DFT results

intergranular diffusion of magnesium along the Σ3(111)[1-10] symmetrical tilt boundary of bcc molybdenum / RPBE (remark: the same calculation in r2SCAN missed its lab check) / sum of migration energy along [1-10] and any defect formation energy 2.52 eV / sum of migration energy along [11-2] and any defect formation energy 2.52 eV / activation energy difference relative to bulk diffusion, along the easiest direction -1.34 eV / activation energy of the triple product sδD_gb minus that of bulk diffusion (easiest direction) -1.90 eV
bulk diffusion of Hf in fcc Cu / RPBE (remark: the same calculation in r2SCAN missed its lab check) / activation energy for diffusion (including any defect formation energy) 1.45 eV
H transport along the (11-24)/[1-100] symmetric tilt grain boundary in hexagonal close-packed Ru / PBEsol (remark: the same calculation in r2SCAN missed its lab check) / sum of migration energy along [1-100] and any defect formation energy 0.84 eV / sum of migration energy along [22-4-3] and any defect formation energy 0.73 eV / activation energy difference relative to bulk diffusion, along the easiest direction 0.15 eV / activation energy of the triple product sδD_gb minus that of bulk diffusion (easiest direction) -0.26 eV
Mg atom migration along the coincidence-matched Cu(111)/TiN(111) heterointerface with Ti-terminated TiN, commensurate 4:3 interface supercell, rotated 30°, TiN strained -2.4%/-2.4% / RPBE (remark: the same calculation in r2SCAN missed its lab check; an idealized interface) / sum of migration energy along [-101] and any defect formation energy 1.30 eV / sum of migration energy along [1-21] and any defect formation energy 1.30 eV / activation energy difference relative to bulk diffusion, along the easiest direction -0.25 eV / activation energy of the triple product sδD_gb minus that of bulk diffusion (easiest direction) -0.31 eV
S diffusion along the coincidence interface of Ir(111) with O-terminated α-quartz SiO2(0001), matched at 13:4 surface cells, rotated by 13.9°, SiO2 strained by -0.4% and -0.4% / PBEsol (remark: the same calculation in r2SCAN missed its lab check; an idealized interface) / sum of migration energy along [-101] and any defect formation energy 1.35 eV / sum of migration energy along [1-21] and any defect formation energy 1.35 eV / activation energy difference relative to bulk diffusion, along the easiest direction -1.67 eV / activation energy of the triple product sδD_gb minus that of bulk diffusion (easiest direction) -4.53 eV
Li grain-boundary diffusion in fcc Rh along the Σ5 (210)[001] symmetric tilt boundary / r²SCAN (remark: this method missed its lab check) / sum of migration energy along [001] and any defect formation energy 1.37 eV / sum of migration energy along [1-20] and any defect formation energy 1.81 eV / activation energy difference relative to bulk diffusion, along the easiest direction -2.10 eV / activation energy of the triple product sδD_gb minus that of bulk diffusion (easiest direction) -2.31 eV
Nb self-diffusion along the Σ5 (310)[001] symmetric tilt grain boundary in bcc Nb / PBEsol (remark: the same calculation in r2SCAN missed its lab check; may depend on the cell's width) / sum of migration energy along [1-30] and any defect formation energy 1.50 eV / activation energy difference relative to bulk diffusion, along the easiest direction -2.87 eV
Cu atom migration along the coincidence-matched Rh(111)/TiN(111) heterointerface with N-terminated TiN, commensurate 16:13 interface supercell, rotated 13.9°, TiN strained -0.4%/-0.4% / r²SCAN (remark: this method missed its lab check; an idealized interface) / sum of migration energy along [-101] and any defect formation energy 1.99 eV / sum of migration energy along [1-21] and any defect formation energy 1.99 eV / activation energy difference relative to bulk diffusion, along the easiest direction -1.45 eV / activation energy of the triple product sδD_gb minus that of bulk diffusion (easiest direction) -1.94 eV
diffusion of N within the plane of the Σ3 (112)/[1-10] symmetric tilt GB of FCC Ir / PBEsol (remark: the same calculation in r2SCAN missed its lab check) / sum of migration energy along [1-10] and any defect formation energy 0.58 eV / sum of migration energy along [11-1] and any defect formation energy 1.57 eV / activation energy difference relative to bulk diffusion, along the easiest direction -1.52 eV / activation energy of the triple product sδD_gb minus that of bulk diffusion (easiest direction) -2.35 eV
interphase-boundary diffusion of H along the coincidence-matched Mo(110)/Ti(0001) interface, 15:14 coincidence cell, rotation angle 0.4°, Ti strained by 1.4% and -0.6% / r²SCAN (remark: this method missed its lab check; an idealized interface; the defect probably lies lower away from the interface; a lower structure of the clean boundary exists) / sum of migration energy along [-111] and any defect formation energy 0.45 eV / sum of migration energy along [1-12] and any defect formation energy 0.34 eV / activation energy difference relative to bulk diffusion, along the easiest direction 0.17 eV / activation energy of the triple product sδD_gb minus that of bulk diffusion (easiest direction) -0.97 eV
F diffusion in the W bulk / RPBE (remark: the same calculation in r2SCAN missed its lab check) / activation energy for diffusion (including any defect formation energy) 1.14 eV
Cl diffusion along the coincidence interface of Rh(111) with β-Si₃N₄(0001), commensurate 25:3 interface supercell, rotated 30°, Si₃N₄ strained 2%/2% / PBEsol (remark: the same calculation in r2SCAN missed its lab check; an idealized interface) / sum of migration energy along [-101] and any defect formation energy 3.17 eV / sum of migration energy along [1-21] and any defect formation energy 3.17 eV / activation energy difference relative to bulk diffusion, along the easiest direction 0.00 eV / activation energy of the triple product sδD_gb minus that of bulk diffusion (easiest direction) -2.22 eV
O grain-boundary diffusion in fcc Au along the Σ5 (210)[001] symmetric tilt boundary / RPBE (remark: the same calculation in r2SCAN missed its lab check) / sum of migration energy along [001] and any defect formation energy 0.26 eV / sum of migration energy along [1-20] and any defect formation energy 0.34 eV / activation energy difference relative to bulk diffusion, along the easiest direction -0.30 eV / activation energy of the triple product sδD_gb minus that of bulk diffusion (easiest direction) -0.75 eV
N diffusion along the coincidence interface of Mo(110) with N-terminated WC-type TaN(0001), commensurate 15:14 interface supercell, rotated 0.4°, TaN strained 1.4%/-0.7% / r²SCAN (remark: this method missed its lab check; an idealized interface) / sum of migration energy along [-111] and any defect formation energy 2.43 eV / sum of migration energy along [1-12] and any defect formation energy 2.43 eV / activation energy difference relative to bulk diffusion, along the easiest direction 1.64 eV / activation energy of the triple product sδD_gb minus that of bulk diffusion (easiest direction) -0.52 eV
O diffusion along the coincidence interface of Ir(111) with N-terminated wurtzite AlN(000-1), commensurate 4:3 interface supercell, rotated 30°, AlN strained 1%/1% / r²SCAN (remark: this method missed its lab check; an idealized interface; metastable, as the host can rebuild around the defect) / sum of migration energy along [-101] and any defect formation energy 0.98 eV / sum of migration energy along [1-21] and any defect formation energy 0.98 eV / activation energy difference relative to bulk diffusion, along the easiest direction -1.88 eV / activation energy of the triple product sδD_gb minus that of bulk diffusion (easiest direction) -4.05 eV
grain-boundary diffusion of Cl along the Σ11 (113)[1-10] symmetric tilt boundary of fcc Ag / RPBE (remark: the same calculation in r2SCAN missed its lab check) / sum of migration energy along [1-10] and any defect formation energy 0.70 eV / sum of migration energy along [33-2] and any defect formation energy 0.94 eV / activation energy difference relative to bulk diffusion, along the easiest direction -0.21 eV / activation energy of the triple product sδD_gb minus that of bulk diffusion (easiest direction) -0.40 eV
O diffusion along the coincidence-site-lattice interface between W(110) and N-terminated TiN(111), commensurate 14:13 interface supercell, rotated 0.8°, TiN strained 0.8%/-2.2% / r²SCAN (remark: this method missed its lab check; an idealized interface) / sum of migration energy along [-111] and any defect formation energy 1.85 eV / sum of migration energy along [1-12] and any defect formation energy 1.85 eV / activation energy difference relative to bulk diffusion, along the easiest direction 1.69 eV / activation energy of the triple product sδD_gb minus that of bulk diffusion (easiest direction) -1.09 eV
Ge diffusion along the coincidence interface between Cu (111) and the Ta-terminated (0001) face of WC-type TaN, commensurate 4:3 interface supercell, rotated 30°, TaN strained -0.6%/-0.6% / r²SCAN (remark: this method missed its lab check; an idealized interface) / sum of migration energy along [-101] and any defect formation energy 0.95 eV / sum of migration energy along [1-21] and any defect formation energy 0.95 eV
Ag diffusion along the coincidence interface of Cu(111) with N-terminated wurtzite AlN(000-1), commensurate 13:9 interface supercell, rotated 13.9°, AlN strained -2.2%/-2.2% / PBEsol (remark: the same calculation in r2SCAN missed its lab check; an idealized interface; the cell's two interfaces act on each other across the thin layer) / sum of migration energy along [-101] and any defect formation energy 0.91 eV / sum of migration energy along [1-21] and any defect formation energy 0.91 eV / activation energy difference relative to bulk diffusion, along the easiest direction -1.01 eV / activation energy of the triple product sδD_gb minus that of bulk diffusion (easiest direction) -1.43 eV
Co diffusion along the coincidence-site-lattice interface between Ru(0001) and Ti-terminated TiN(111), commensurate 16:13 interface supercell, rotated 13.9°, TiN strained 0.3%/0.3% / RPBE (remark: the same calculation in r2SCAN missed its lab check; an idealized interface) / sum of migration energy along [2-1-10] and any defect formation energy 3.89 eV / sum of migration energy along [01-10] and any defect formation energy 3.89 eV / activation energy difference relative to bulk diffusion, along the easiest direction -0.69 eV / activation energy of the triple product sδD_gb minus that of bulk diffusion (easiest direction) -1.07 eV
Si grain-boundary diffusion in fcc Al along the Σ5 (210)[001] symmetric tilt boundary / r²SCAN (remark: this method missed its lab check) / sum of migration energy along [001] and any defect formation energy 0.62 eV / sum of migration energy along [1-20] and any defect formation energy 1.01 eV / activation energy difference relative to bulk diffusion, along the easiest direction -0.73 eV / activation energy of the triple product sδD_gb minus that of bulk diffusion (easiest direction) -1.07 eV
B diffusion along the coincidence interface of Cu(111) with β-Si3N4(0001), matched at 9:1 surface cells, rotated by 0°, Si3N4 strained by -0.3% and -0.3% / RPBE (remark: the same calculation in r2SCAN missed its lab check; an idealized interface; a path might leave an antisite behind) / sum of migration energy along [-101] and any defect formation energy 0.99 eV / sum of migration energy along [1-21] and any defect formation energy 0.99 eV / activation energy difference relative to bulk diffusion, along the easiest direction 0.11 eV / activation energy of the triple product sδD_gb minus that of bulk diffusion (easiest direction) -0.78 eV
Co atom migration along the coincidence-matched Ir(111)/TiN(111) heterointerface with Ti-terminated TiN, commensurate 16:13 interface supercell, rotated 13.9°, TiN strained 0.8%/0.8% / RPBE (remark: the same calculation in r2SCAN missed its lab check; an idealized interface) / sum of migration energy along [-101] and any defect formation energy 3.64 eV / sum of migration energy along [1-21] and any defect formation energy 3.64 eV / activation energy difference relative to bulk diffusion, along the easiest direction -0.17 eV / activation energy of the triple product sδD_gb minus that of bulk diffusion (easiest direction) -0.30 eV
Ta diffusion along the coincidence interface of Ru(0001) with Ta-terminated WC-type TaN(0001), commensurate 16:13 interface supercell, rotated 13.9°, TaN strained 2.2%/2.2% / RPBE (remark: the same calculation in r2SCAN missed its lab check; an idealized interface; metastable, as the host can rebuild around the defect) / sum of migration energy along [2-1-10] and any defect formation energy 3.66 eV / sum of migration energy along [01-10] and any defect formation energy 3.66 eV / activation energy difference relative to bulk diffusion, along the easiest direction -1.09 eV / activation energy of the triple product sδD_gb minus that of bulk diffusion (easiest direction) -1.29 eV
Cl diffusion along the coincidence interface between Rh (111) and the N-terminated (0001) face of WC-type TaN, commensurate 16:13 interface supercell, rotated 13.9°, TaN strained 1.5%/1.5% / PBEsol (remark: the same calculation in r2SCAN missed its lab check; an idealized interface) / sum of migration energy along [-101] and any defect formation energy 2.45 eV / sum of migration energy along [1-21] and any defect formation energy 2.45 eV / activation energy difference relative to bulk diffusion, along the easiest direction -0.73 eV / activation energy of the triple product sδD_gb minus that of bulk diffusion (easiest direction) -2.29 eV